According to transition-state theory on rev-vdW-DF2//r2SCAN+rVV10, the reaction O-H* + Ru(acac)2(CO)2 → O-Ru(acac)(CO)2* + Hacac (Ru(acac)2(CO)2 = bis(acetylacetonato)dicarbonylruthenium) on a-Ta₂O₅ with an OH site density of 4.7 sites/nm² (in-plane cell area 1.27 nm², pressure of the gas 10 Pa) (remark: this method missed its lab check on sticking probabilities; crowded by its periodic images; one patch of a glass that a learned potential made; the saddle may be that of another motion; the slab has a lower form) has a log10 of the net rate per site in s⁻¹ at 150 °C, ignoring competing reactions of -3.7, a log10 of the net rate per site in s⁻¹ at 250 °C, ignoring competing reactions of -3.7, a log10 of the net rate per site in s⁻¹ at 350 °C, ignoring competing reactions of -3.7 and a log10 of the net rate per site in s⁻¹ at 450 °C, ignoring competing reactions of -3.7.